Compound & Symmetry & Case & Functional & Remark & Result & experiment \\
\hline
trigonal PdYAs & P31m & v_As^{×} center (next to 3 Pd and 6 Y), 27-site supercell, all Δμ = 0 relative to the elemental phases & PBEsol & - & E_form 4.15 eV & - \\
Sr2Pt3Sn & R-3m & neutral H interstitial, 24-atom cell, from the pure elements & LDA & doubtful: it includes the strain energy of another functional's geometry & E_form -0.41 eV & - \\
BaPtZn3 & I4mm & (100) surface, 8.8 Å film & SG4 & doubtful: the cells may differ in a second way, such as a distortion that only some of them made, so their differences needn't come from the stated change & near-Fermi-level density of states (DOS, window half-width ≈ 0.2 eV) 0.497 states/eV per atom & - \\
tetragonal Co4Mn & I4/m & (110) face, film thickness 3.9 Å & HSE06 & - & calculated band gap 0.00 eV & - \\
V5Al2C3 & R-3m & neutral C vacancy (site 2 of 2), 40-atom cell, from the pure elements & PET-OMAD-S (machine-learned potential) & - & E_form 1.46 eV & - \\
monoclinic Sn2Ti2TaSe10 & C2/m & atomically thin sheet, 2-layer slab & r²SCAN+D3(BJ)-ATM & - & work function Φ 5.50 eV & - \\
M-YTaO4 & C2/c & (110) surface, 9.5 Å film & PBEsol & - & E_vac − E_CBM 1.52 eV & - \\
trigonal Cu2ScCaGe2 & P-3m1 & (11-20) face, film thickness 8.4 Å & HSE03 & - & calculated band gap 0.00 eV & - \\
tetragonal Ga5Mn2Ti & I4/mmm & - & HSE06 & doubtful: it includes the strain energy of another functional's geometry & ΔEf -0.19 eV per atom & - \\
tetragonal Ir3Zr2Mg & P4/mmm & Pt_Ir center (next to 6 Ir, 4 Mg and 4 Zr), site fraction 1/12 & HSE06 & - & ΔE_sub -0.24 eV & - \\
hexagonal Ti2Hf3Ge3 & P63/mcm & v_Ti^{×} center, 32-site supercell & r2SCAN & - & near-Fermi-level density of states (DOS, window half-width ≈ 0.4 eV) 0.552 states/eV per atom & - \\
tetragonal Sn5Mg3O8 & P4mm & - & PBEsol0 & - & calculated maximum gap around the Fermi energy 2.343 eV; calculated occupied-unoccupied gap 2.343 eV & - \\
hexagonal Al2PdPtZr2 & P-6m2 & Al_Zr^{×} center, 36-site supercell & MS1 & - & near-Fermi-level density of states (DOS, window half-width ≈ 0.4 eV) 0.559 states/eV per atom & - \\
monoclinic W6Si3C2N & P2 & - & r2SCAN & - & D_calc 13.04 g/cc; mean nearest-neighbour distance 2.275 Å; lattice parameter a 4.119 Å; b-axis lattice constant 6.138 Å; c-axis length 6.380 Å; β angle of the conventional unit cell 104.7 degrees & - \\
Ca2Pd2Bi & P4/mbm & (100) surface, 3.9 Å film & rev-vdW-DF2 & doubtful: it includes the strain energy of another functional's geometry & surface energy γ 0.97 J/m² & - \\
tetragonal Pd6MnMg & I4mm & (100) face, film thickness 9.7 Å & v2-sregTM & - & work function Φ 4.74 eV & - \\
Ta3W2Mo3 & Immm & (100) surface, 4.8 Å film & HSE06 & - & near-Fermi-level density of states (DOS, window half-width ≈ 0.2 eV) 0.752 states/eV per atom & - \\
cubic Zn3BeS4 & P-43m & Cu_i^{×} center, 32-site supercell & r2SCAN & - & largest displacement magnitude among host-lattice atoms 0.123 Å & - \\
tetragonal SnPd6Nb & P4/mmm & - & MS1 & - & near-Fermi-level density of states (DOS, window half-width ≈ 0.4 eV) 0.499 states/eV per atom & - \\
Nb6W & C2/m & - & PBEsol & - & volume per atom 17.1 A^3/atom & - \\
monoclinic Zn2CdMgTeSe3 & Pm & - & HSE06 & - & formation energy referenced to the R3m phases of MgCdZn2Te4 and MgCdZn2Se4 34.81 meV/atom & - \\
orthorhombic ordered Si0.5Ge0.3Sn0.2 & Imm2 & Si_Ge^{×} center (site 3 of 3), 30-site supercell & HISS & - & calculated maximum gap around the Fermi energy 0.728 eV; calculated occupied-unoccupied gap 0.728 eV & - \\
tetragonal V2TiHfGe2 & I4mm & Nb_V center, site fraction 1/10 & SevenNet-0 (machine-learned potential) & - & ΔE_sub 0.12 eV & - \\
tetragonal Zn2SiO4 (zinc silicate) & I-42m & (100) face, film thickness 11.8 Å & LDA & - & calculated minimum direct band gap 2.482 eV & bulk Zn2SiO4 (willemite, R-3): band gap 5.4 eV \\